Computed values

Ir(acac)(CO)2/purge/CH3CH2I/purge/H2/purge sequence for thermal ALD of Ir on Ir(111), doses: 10 Pa for 2 s then 100 Pa for 10 s then 100 Pa for 10 s, with 5 s purges, acac: acetylacetonate / a mean-field microkinetic model on RPBE//rev-vdW-DF2 (worse than guessing on published processes) (remark: this model missed its lab check; the model has no sink for the precursor's carbon, so any that stays limits growth; no growth of Ir, with solid C favoured; that may be false, as this functional puts deposition too far uphill) / net Ir GPC at 200 °C 0.00 atoms/nm² / net Ir GPC at 300 °C 0.00 atoms/nm² / net Ir GPC at 400 °C 0.00 atoms/nm²
thermal ALD recipe for IrSi (pulse order: IrCl3, SiCl4, H2) on IrSi(011) with Si surface termination (b < a < c cell), doses: 10 Pa for 2 s then 100 Pa for 10 s then 100 Pa for 10 s, with 5 s purges / a mean-field microkinetic model on RPBE//rev-vdW-DF2 (worse than guessing on published processes) (remark: this model missed its lab check; growth from the precursor alone may be false; some by-products' volatility is assumed; saturation is unsure, as dense layers rebuild the surface; unlimited, CVD-like growth from an endless supply of gas, off the film's composition) / net Ir GPC at 100 °C 0.60 atoms/nm² / net Si GPC at 100 °C 0.00 atoms/nm² / net Ir GPC at 200 °C 170 atoms/nm² / net Si GPC at 200 °C 0.00 atoms/nm² / net Ir GPC at 300 °C 9400 atoms/nm² / net Si GPC at 300 °C 0.00 atoms/nm²